Calculated properties

When the dissociation of Si2H6* into SiH3SiH2* and H* on the Si-terminated (112) surface of tetragonal MoSi2 precovered with 16.9 Si/nm² (slab cell with a surface area of 1.24 nm²) is calculated with r²SCAN+rVV10//rev-vdW-DF2 (remark: the same calculation in rev-vdW-DF2 missed its lab check on clean surfaces' barriers; the layer has a lower arrangement that the search missed; the surface itself rearranges; counts from the reactant's rearranged layer; it binds differently on the clean surface), the energy of the transition state less that on the clean surface, both relative to the gas is -0.08 eV.
We ran r²SCAN+rVV10//rev-vdW-DF2 on the reaction HCOOH* → CHOH* + O* on Mo(110) precovered with 1.7 PhEt per nm² (1.75 nm² cell, PhEt: ethylbenzene) (remark: the same calculation in rev-vdW-DF2 missed its lab check on clean surfaces' barriers; the search may have missed a lower arrangement of the layer; the clean surface's cell may differ in width) and found that its energy of the transition state less that on the clean surface, both relative to the gas is 0.14 eV.